First-principles data

1. aluminum gallium oxide (AlGa3O6) (space group R3), ε_biax = +0.8% in the (10-10) plane: DFT-PBEsol (remark: doubtful) hole effective mass (harmonic mean over directions) 1.408 m₀
2. Ba2MgB6O12 (space group R-3): DFT-PBE hole effective mass (harmonic mean over directions) 3.106 m₀
3. lead hafnium zirconium oxide (Pb2HfZrO6) (space group P4/mmm): DFT-PBE (remark: doubtful) hole effective mass (harmonic mean over directions) 1.681 m₀
4. AgCu3O2 (space group R-3m): DFT-PBEsol hole effective mass (harmonic mean over directions) 0.486 m₀, VRH shear modulus G 10.62 GPa, E_VRH 30.63 GPa, elastic stiffness coefficient c11 108.8 GPa, elastic stiffness coefficient c12 69.83 GPa
5. zinc bismuth telluride (ZnBi2Te4), isolated sheet, in-plane εxx = εyy = +1.2%: revPBE hole effective mass (harmonic mean over directions) 0.441 m₀, strain energy per atom 1.470 meV/atom, mean normal membrane stress (tension positive) 1.016 N/m
6. lanthanum bismuth aluminum oxide (LaBiAl2O6) (space group I-42m), under 1.5 GPa pressure: SCAN (remark: doubtful) hole effective mass (harmonic mean over directions) 1.233 m₀
7. GaB3N2P2 (space group Pmm2), at 8 GPa: GLLB-SC hole effective mass (harmonic mean over directions) 0.333 m₀
8. Cs2Ca2Cl3Br3 (space group Pmm2): DFT (r2SCAN) (remark: doubtful) hole effective mass (harmonic mean over directions) 1.465 m₀
9. scandium indium gallium oxide (Sc2InGaO6) (space group P-3m1): DFT-PBE hole effective mass (harmonic mean over directions) 0.671 m₀, VRH shear modulus G 40.99 GPa, E_VRH 112.9 GPa, elastic stiffness coefficient c11 230.4 GPa, elastic stiffness coefficient c12 194.1 GPa
10. wurtzite-derived ZnSiN2, +1.5% uniaxial strain parallel to [100]: r2SCAN+rVV10 hole effective mass (harmonic mean over directions) 1.136 m₀
11. ScTaO4 (space group I41/a), +3.38% shear strain between [110] and [001]: DFT (r2SCAN) hole effective mass (harmonic mean over directions) 1.796 m₀, strain energy per atom 0.512 meV/atom, shear stress 0.409 GPa
12. Zn4SnSiO8 (space group I-4): DFT (r2SCAN) (remark: doubtful) hole effective mass (harmonic mean over directions) 3.196 m₀
13. Tl3AsS3 (space group R3m): DFT (LDA) hole effective mass (harmonic mean over directions) 0.357 m₀
14. Sn3S5Se (space group P3m1), ε_biax = -2.25% in the (0001) plane: PBE+D3(BJ) hole effective mass (harmonic mean over directions) 0.470 m₀, strain energy per atom 11.06 meV/atom, direction-averaged in-plane stress σip (positive for tension) -3.511 GPa
15. In2ScGa2AlN6 (space group Cm), +1% uniaxial strain along [001], other dimensions held: DFT (LDA) hole effective mass (harmonic mean over directions) 1.129 m₀
16. wurtzite AlN (space group P63mc), +3% uniaxial strain along [11-20], other dimensions held: revPBE+D3(BJ) hole effective mass (harmonic mean over directions) 0.616 m₀, strain energy per atom 10.39 meV/atom, uniaxial stress (tension positive) 10.57 GPa